r²SCAN with HSE06 band edges predicts that interstitial H in SrLaGa3O7 in Cmm2 has a trap level E$_{t}$ − E$_{v}$ (1+/1-) of 3.69 eV and a trap depth E$_{c}$ − E$_{t}$ (1+/1-) of 1.35 eV.
r²SCAN+U gives a (10$\bar{1}$4)-oriented surface of ZnMnO$_{3}$ in R$\bar{3}$ (O-terminated, with 2 O beneath, from the bulk band edges) an IP of 7.30 eV.
r²SCAN with HSE06 band edges gives an oxygen vacancy defect in Ba$_{2}$LaTaO$_{6}$ in C2/m (on the 8j site with fractional coordinates 0.04, 0.27, 0.31) (remark: further charges may be stable) a FWHM at 300 K of the luminescence from hole capture by a centre of charge +1 of 0.60 eV.
hybrid DFT (HSE06) gives a tellurium-on-zinc antisite in ordered ZnTe$_{0.75}$Se$_{0.25}$ in P$\bar{4}$3m (remark: further charges may be stable) a trap level E$_{t}$ − E$_{v}$ (2+/1+) of 0.30 eV, a trap depth E$_{c}$ − E$_{t}$ (2+/1+) of 1.78 eV, a trap level E$_{t}$ − E$_{v}$ (1+/0) of 0.43 eV, a trap depth E$_{c}$ − E$_{t}$ (1+/0) of 1.65 eV, a trap level E$_{t}$ − E$_{v}$ (0/2-) of 1.51 eV and a trap depth E$_{c}$ − E$_{t}$ (0/2-) of 0.58 eV.
r²SCAN with HSE06 band edges predicts that a cobalt vacancy defect in YCoO$_{3}$ in Pnma (host decomposition products as atomic reservoirs) (remark: further charges may be stable) has a formation energy at the VBM for charge state -1 of 6.67 eV, a formation energy at the VBM for charge state -2 of 7.32 eV and a formation energy at the VBM for charge state -3 of 8.18 eV.
r²SCAN with HSE06 band edges predicts that a niobium vacancy defect in BaAlNbO$_{5}$ in C2/c (remark: further charges may be stable) has an unpaired-spin count for q = +3 of 0.00, an unpaired-spin count for q = -1 of 0.00, an unpaired-spin count for q = -2 of 1, an unpaired-spin count for q = -3 of 0.00 and an unpaired-spin count for q = -5 of 0.00.
DD-RSH-CAM predicts that interstitial hydrogen in Ca$_{2}$SnO$_{4}$ in Imma has a trap level E$_{t}$ − E$_{v}$ (1+/1-) of 4.83 eV and a trap depth E$_{c}$ − E$_{t}$ (1+/1-) of 0.65 eV.
DFT (r2SCAN) gives a (010)-oriented surface of ordered Mg$_{0.5}$Zn$_{0.5}$S in Pna2$_{1}$ (MgZnS$_{2}$-terminated, with MgZnS$_{2}$, pattern: 1 of 2 that end so beneath) a shift of the outer S atoms toward the vacuum, relative to the slab midplane of 0.10 Å, a shift of the outer Mg atoms toward the vacuum, relative to the slab midplane of -0.35 Å and a shift of the outer Zn atoms toward the vacuum, relative to the slab midplane of -0.45 Å.
DFT (r2SCAN) predicts that interstitial boron ($\mathrm{B_{i}}$) diffusion in zircon-type HfSiO$_{4}$ (triply positive) has an E$_{m}$ along [0 0 1] of 0.54 eV and an upper bound on the 3D migration barrier of 2.57 eV.
hybrid DFT (HSE06) predicts that Li on Be's site in K2Na4Be2O5 in P42/mnm (remark: further charges may be stable) has a trap level E$_{t}$ − E$_{v}$ (0/1-) of 1.12 eV and a trap depth E$_{c}$ − E$_{t}$ (0/1-) of 3.02 eV.
hybrid DFT (HSE06) predicts that the (110) surface of MnCrO4 in Cmcm (ending in O over Cr and 2 O, from the bulk band edges) has an electron affinity of 6.97 eV.
r²SCAN with HSE06 band edges gives a sulfur-for-fluorine substitution in Ba$_{2}$TiOF$_{6}$ in Cc (site at 0.06 0.41 0.18, multiplicity 4, Wyckoff letter a) (remark: further charges may be stable) a FWHM at 300 K of the luminescence from hole capture by a centre of charge -1 of 0.70 eV.
DFT (r2SCAN) predicts that a (100)-oriented surface of Pd$_{3}$Bi in Pmma (Pd$_{3}$Bi-terminated, with Pd$_{3}$Bi beneath) has a mean specific surface energy of 0.96 J/m^2 and an average isotropic surface stress (positive = tensile) of 2.2 N/m.
DFT (r2SCAN) gives the (110) surface of PrTi2Al20 in Fd-3m (ending in half a plane of TiAl over 2 Al) a work function φ of 4.11 eV.
hybrid DFT (HSE06) predicts that a nitrogen-for-tellurium substitution in ordered ZnTe$_{0.5}$Se$_{0.5}$ in P3m1 has a trap level E$_{t}$ − E$_{v}$ (0/1-) of 0.08 eV and a trap depth E$_{c}$ − E$_{t}$ (0/1-) of 1.42 eV.
DFT (r2SCAN) predicts that a (101)-oriented surface of CuMg$_{4}$O$_{5}$ in I4/mmm (O-terminated, with Mg, O, Mg, O, Mg, O and Mg beneath) has a work function φ of 5.57 eV.
DFT (r2SCAN) predicts that a (010)-oriented surface of CrB-type HfAl in Cmcm (Al-terminated, with Hf beneath) has a shift of the outer Al atoms toward the vacuum, relative to the slab midplane of 0.04 Å.
DFT (r2SCAN) gives the (010) surface of Ag3(NO3)2(N3) in Cmc21 (ending in 2 O over Ag, from the bulk band edges) an IP of 5.96 eV.
r²SCAN with HSE06 band edges predicts that Si vacancy in Na2MgSi5O12 in P2/c (site 2f at 0.5 0.85 0.25, in the growth that favours it most) has a formation energy at the VBM for charge state +1 of 6.72 eV, a formation energy at the VBM for charge state 0 of 8.01 eV, a formation energy at the VBM for charge state -2 of 12.67 eV, a formation energy at the VBM for charge state -3 of 14.57 eV and a formation energy at the VBM for charge state -4 of 19.35 eV.
DFT (r2SCAN) predicts that a dilute Cu solute in B2 RuAl in Pm-3m (remark: it replaces Ru) has a ΔH$_{sol}$ at saturation of 0.15 eV and a solute misfit volume of -0.7 Å³ per solute atom.
r²SCAN+rVV10 with HSE06 band edges predicts that a europium-for-mercury substitution in Hg(NO$_{3}$)(OH) in P2$_{1}$/c has an unpaired-spin count for q = +1 of 6, an unpaired-spin count for q = 0 of 7 and an unpaired-spin count for q = -1 of 8.
DFT (r2SCAN) gives a (101)-oriented surface of BaZn$_{2}$Al$_{2}$ in I4/mmm (Zn-terminated, with Al beneath) a specific surface energy of 0.90 J/m^2.
DFT (r2SCAN) predicts that a (100)-oriented surface of ZrTa$_{2}$C in Cmmm (ZrTa$_{2}$C-terminated, with ZrTa$_{2}$C beneath) has a work function φ of 4.44 eV.
r²SCAN with HSE06 band edges gives a magnesium interstitial in cubic perovskite KMgF$_{3}$ (remark: further charges may be stable) an unpaired-spin count for q = +2 of 0.00, an unpaired-spin count for q = +1 of 1 and an unpaired-spin count for q = 0 of 0.00.